Simulation summary

gaseous V(SiH3)Cl3, name: trichloro(silyl)vanadium by ωB97M-V//ωB97X-D3(BJ) -> V 3d AO contribution to the excess-electron MO (optimized anion) 82 %, Cl 3p AO contribution to the excess-electron MO (optimized anion) 15 %, excess-electron orbital RMS radius (optimised anion) 1.3 angstrom
gaseous V(CF3)Cl3, name: trichloro(trifluoromethyl)vanadium by ωB97M-V//ωB97X-D3(BJ) -> V 3d AO contribution to the excess-electron MO (optimized anion) 78 %, Cl 3p AO contribution to the excess-electron MO (optimized anion) 18 %, excess-electron orbital RMS radius (optimised anion) 1.3 angstrom
gaseous V(OH)4, name: tetrahydroxovanadium by ωB97M-V//ωB97X-D3(BJ) -> V 3d AO contribution to the excess-electron MO (optimized anion) 70 %, O 2p AO contribution to the excess-electron MO (optimized anion) 24 %, fraction of the relaxed anion's excess-electron orbital outside the occupied free-atom shells 5 %, excess-electron orbital RMS radius (optimised anion) 1.2 angstrom
gaseous V(NH2)2, name: diamidovanadium by ωB97M-V//ωB97X-D3(BJ) (remark: a ground state's spin is unsure; the ion may have a lower form) -> V 3d AO contribution to the excess-electron MO (optimized anion) 61 %, V 4s AO contribution to the excess-electron MO (optimized anion) 30 %, fraction of the relaxed anion's excess-electron orbital outside the occupied free-atom shells 6 %, excess-electron orbital RMS radius (optimised anion) 2.0 angstrom
gaseous VCl3I, name: trichloroiodovanadium by ωB97M-V//ωB97X-D3(BJ) -> V 3d AO contribution to the excess-electron MO (optimized anion) 72 %, Cl 3p AO contribution to the excess-electron MO (optimized anion) 18 %, I 5p AO contribution to the excess-electron MO (optimized anion) 8 %, excess-electron orbital RMS radius (optimised anion) 1.5 angstrom
gaseous VI2, name: vanadium diiodide by ωB97M-V//ωB97X-D3(BJ) -> V 3d AO contribution to the excess-electron MO (optimized anion) 88 %, I 5p AO contribution to the excess-electron MO (optimized anion) 10 %, excess-electron orbital RMS radius (optimised anion) 1.4 angstrom
gaseous VEtCl3, name: trichloro(ethyl)vanadium by ωB97M-V//ωB97X-D3(BJ) -> V 3d AO contribution to the excess-electron MO (optimized anion) 80 %, Cl 3p AO contribution to the excess-electron MO (optimized anion) 16 %, excess-electron orbital RMS radius (optimised anion) 1.3 angstrom
gaseous V(NMe2)2, name: bis(dimethylamido)vanadium by ωB97M-V//ωB97X-D3(BJ) (remark: a ground state's spin is unsure) -> V 3d AO contribution to the excess-electron MO (optimized anion) 66 %, V 4s AO contribution to the excess-electron MO (optimized anion) 27 %, fraction of the relaxed anion's excess-electron orbital outside the occupied free-atom shells 4 %, excess-electron orbital RMS radius (optimised anion) 1.7 angstrom
gaseous V(OMe)3, name: trimethoxovanadium by ωB97M-V//ωB97X-D3(BJ) -> V 3d AO contribution to the excess-electron MO (optimized anion) 79 %, V 4s AO contribution to the excess-electron MO (optimized anion) 15 %, excess-electron orbital RMS radius (optimised anion) 1.3 angstrom